DFT results

Task: estimate the HSE result for ZnCd₃Ga₂N₂O₄ [P1].
Answer: energy of mixing from Zn2GaNO2 and Cd2GaNO2 in the Cmc21 structure 8.922 meV/atom